Computed values

| Crystal | System | Theory | q(As) from Bader partitioning, first atomic layer [e] | As Bader charge, second atomic layer [e] | Bader charge of As in the third atomic layer [e] | q$_{Bader}$(As), fourth atomic layer [e] | QTAIM charge of the As atom in the sixth atomic layer [e] |
|---|---|---|---|---|---|---|---|
| clean InP(110) | neutral As atom on P's site, 1.47 nm² cell | r2SCAN+rVV10 | -0.67 | -0.85 | -0.87 | -0.86 | -0.86 |